Crystal  Symmetry  System  observed  Theory  Remark  Result
TiCo$_2$AsP  P$\bar{3}$m1, trigonal  2 + 2 superlattice  -  GGA-PBEsol  -  ΔH$_f$ -0.70 eV per atom
BaSrS$_6$  C2, monoclinic  1 + 1 superlattice  -  r²SCAN  -  conduction-band effective mass 0.93 m_e
MgPd$_3$Cu$_2$  P$\bar{3}$m1, trigonal  -  -  LAK  doubtful: it includes the strain energy of another functional's geometry  ΔH$_f$ -0.33 eV per atom
NiPtO$_4$  P$\bar{3}$m1, trigonal  4 + 4 superlattice  -  r²SCAN  -  directionally averaged hole effective mass (harmonic mean) 2.560 m_e
W2Pd4CdAu  R-3m  1 + 1 superlattice  -  r2SCAN+D3(BJ)-ATM  doubtful: it includes the strain energy of another functional's geometry  ΔH$_f$ -0.01 eV per atom
Ni$_2$AlSi$_2$  P$\bar{3}$m1, trigonal  -  -  HSE06  -  DOS within ~0.4 eV of E$_F$ 0.191 states/eV per atom
Zr$_2$Si (dizirconium silicide)  P4/nmm, tetragonal  -  Zr2Si (I4/mcm): formation enthalpy = -210 kJ/mol (298 K)  GGA-PBEsol  -  ΔH$_f$ -0.74 eV per atom
LaPt$_4$  I4/mmm, tetragonal  -  -  HSE06  -  DOS within ~0.4 eV of E$_F$ 0.805 states/eV per atom